## free-standing (01-11) film of 6 cation layers cut from hexagonal (P-3m1) La2O3, indexed on a 3.9 × 3.9 × 6.1 Å cell, 2×1 cell, with 5 H2O taken up on each face per 55 Å² cell
LDA on r²SCAN+rVV10 geometries results
remark: not checked against measurements; sensitive to the arrangement of H
size of the vacuum-level shift from one face to the other: 0.00 eV

## elementary step NHN* + * → N<sub>2</sub>* + H* on Rh(111)
RPBE//rev-vdW-DF2 results
remark: the saddle is mainly another motion than the bond's breaking
forward barrier E<sub>a</sub>,fwd, referenced to the adsorbed reactant: 0.50 eV

## amorphous SiO<sub>2</sub> surface with 4.1 OH groups per nm², band of the O-H stretch of hydrogen-bonded OH bonded to Si (2 modes per cell) at the reacting site after the step O-H* + Si(nPr)(OMe)3 → O-Si(nPr)(OMe)2* + MeOH, 1.5 nm² cell
rev-vdW-DF2 results
remark: not checked against measurements; one small patch, and a learned potential made the glass; the product may have lower forms
integrated IR absorption intensity per cell, polarised along the surface normal: 400 km/mol

## amorphous InGaZnO<sub>4</sub> capped with amorphous SiO<sub>2</sub> (model no. 2), O atom (bonded to 2 Si at 1.62 to 1.64 Å with an angle of 136°; 2.9 Å from the defect's centre; 6.3 Å into the amorphous SiO2 from the interface) at an O vacancy with added NH (charge 0; 6.3 Å into the amorphous SiO2 from the interface) in a stack
PBEsol ΔSCF on HSE06 geometries results
remark: atoms' shifts narrowly missed their lab check; one small model of the interface; includes this model's interface dipole
ΔBE(O 1s) vs. the interior mean of defect-free amorphous InGaZnO<sub>4</sub>: 1.72 eV
initial-state term of the O 1s XPS chemical shift, measured from the mean peak position within the amorphous InGaZnO<sub>4</sub> layer of the model without the defect: -0.05 eV
core-hole screening part of the oxygen 1s XPS peak shift from the mean position inside the defect-free amorphous InGaZnO<sub>4</sub> layer: 1.77 eV

## product complex that precedes separation into Si(OCH<sub>3</sub>)<sub>3</sub>(CHCH<sub>2</sub>CH<sub>3</sub>) and Si(OH)(OSiH<sub>3</sub>)<sub>3</sub> in the vapor-phase Si(OCH<sub>3</sub>)<sub>3</sub>(CH<sub>2</sub>CH<sub>2</sub>CH<sub>3</sub>) + Si(O)(OSiH<sub>3</sub>)<sub>3</sub> reaction, doublet; second reactant: a molecular model of a non-bridging oxygen, which is an Si-O radical; surface modeled: silica
ωB97M-V//ωB97X-D3(BJ) results
remark: not checked against measurements
H − H(separated reactants) at 298 K: -152.2 kJ/mol

## the gas-phase dissociative ionization e⁻ + Co(CO)(NO)(SMe2) → Co(CO)(SMe2) + NO⁺ + 2 e⁻
B2GP-PLYP-D3(BJ)//ωB97X-D3(BJ) results
remark: not checked against measurements; spin-contaminated; an electronic state is unsure
0 K thermochemical limit for the reaction: 11.59 eV

## aluminium arsenide, W substituting for Al (W<sub>Al</sub>), charge +1, 2 unpaired electrons, no free-carrier scattering, 1e20 defects/cm³
HSE06 (partly with r²SCAN force constants) + T-matrix and Boltzmann transport results
remark: the same calculation in r2SCAN missed its lab check on dopants that give free carriers; leaves out scattering by the defect's spin or reorientation
mean rate of pure mass-difference scattering of phonons by defects at 0.5 THz: 0.076 ns⁻¹
mean rate of pure mass-difference scattering of phonons by defects at 1 THz: 2.0 ns⁻¹
mean rate of pure mass-difference scattering of phonons by defects at 1.5 THz: 30 ns⁻¹
mean rate of pure mass-difference scattering of phonons by defects at 2 THz: 200 ns⁻¹
mean rate of pure mass-difference scattering of phonons by defects at 3 THz: 45 ns⁻¹
mean rate of pure mass-difference scattering of phonons by defects at 4 THz: 42 ns⁻¹

## O<sub>2</sub> interstitial in melt-quenched amorphous InGaZnO<sub>4</sub> (quench rate: 3 K/ps), at a site beside a void where it rests at charge 0 as a triplet O2 molecule, with O bonded to In at 2.58 Å, and O bonded to no metal
HISS results
remark: a learned potential made the glass; not checked against measurements, and a related check on crystals missed; one site in one model
transition level ε(0/2−) measured down from the CBM: 1.36 eV
transition level ε(0/−) measured down from the CBM: 1.49 eV
transition level ε(−/2−) measured down from the CBM: 1.22 eV